Simulation summary

amorphous InGaZnO4 (cooled at 270 K/ps), Ga atom (bonded to 4 O; 3.14 Å from the defect) at interstitial H (charge +1; as a hydroxyl; nearest metals Zn at 2.6 Å, Zn at 2.6 Å, Zn at 2.7 Å, In at 2.9 Å and Ga at 3.1 Å) / DFT (r2SCAN) (remark: not checked against measurements; a learned potential made the glass; without the cell's charged background, about 0.2 eV higher per unit of positive charge; with the core hole its sign may differ) / ΔEB(Ga 1s, initial state) with respect to the pristine-film Ga average: 0.23 eV / initial-state contribution to the Ga 1s binding energy shift, referenced to the same atom with no defect present: -0.14 eV